Computed values

Compound & Space group & Theory & Result \\
\hline
tetragonal Ga2ZnNiY & #119 & r²SCAN & ε2^inter(0.5 eV) 51; ε2^inter(0.75 eV) 29; ε2^inter(1 eV) 25; ε2^inter(1.25 eV) 18; ε2^inter(1.5 eV) 14; ε2^inter(2 eV) 8.8 \\
hexagonal Ru2Y3 & #176 & r²SCAN & ε2^inter(3 eV) 19; ε2^inter(5 eV) 5.9 \\
orthorhombic Ga3Ir2Sc & #63 & r²SCAN & ε2^inter(0.5 eV) 30; ε2^inter(0.75 eV) 33; ε2^inter(1 eV) 39; ε2^inter(1.25 eV) 29; ε2^inter(1.5 eV) 20; ε2^inter(2 eV) 20 \\
SrCaAu4 & P6/mmm & r²SCAN & ε2^inter(0.5 eV) 32; ε2^inter(0.75 eV) 6.7; ε2^inter(1 eV) 3.0; ε2^inter(1.25 eV) 3.2; ε2^inter(1.5 eV) 11; ε2^inter(2 eV) 11 \\
orthorhombic Rh3Ge2 & #63 & r²SCAN & ε2^inter(0.5 eV) 46; ε2^inter(0.75 eV) 39; ε2^inter(1 eV) 34; ε2^inter(1.25 eV) 31; ε2^inter(1.5 eV) 26; ε2^inter(2 eV) 21 \\
tetragonal CuRh3Ca2As4 & #115 & r²SCAN & ε2^inter(0.5 eV) 72; ε2^inter(0.75 eV) 42; ε2^inter(1 eV) 27; ε2^inter(1.25 eV) 20; ε2^inter(1.5 eV) 17; ε2^inter(2 eV) 8.4 \\
rhombohedral Eu2AsI & #166 & r2SCAN+rVV10 & ε2^inter(0.5 eV) 13; ε2^inter(0.75 eV) 8.2; ε2^inter(1 eV) 5.1; ε2^inter(1.25 eV) 3.0; ε2^inter(1.5 eV) 1.9; ε2^inter(2 eV) 3.0 \\
orthorhombic GaMg2LaN & #63 & r²SCAN & ε2^inter(3 eV) 12; ε2^inter(5 eV) 6.6 \\
tetragonal Ag4RhMg5 & #123 & r²SCAN & ε2^inter(0.5 eV) 87; ε2^inter(0.75 eV) 39; ε2^inter(1 eV) 27; ε2^inter(1.25 eV) 18; ε2^inter(1.5 eV) 14; ε2^inter(2 eV) 13 \\
tetragonal NiFe2Ti & #123 & r²SCAN & ε2^inter(0.5 eV) 29; ε2^inter(0.75 eV) 29; ε2^inter(1 eV) 27; ε2^inter(1.25 eV) 29; ε2^inter(1.5 eV) 34; ε2^inter(2 eV) 34 \\
Rh2Ir3 & I4/mmm & r²SCAN & ε2^inter(3 eV) 16; ε2^inter(5 eV) 4.1 \\
cubic InMgScLa & #216 & r²SCAN & ε2^inter(3 eV) 15; ε2^inter(5 eV) 5.3 \\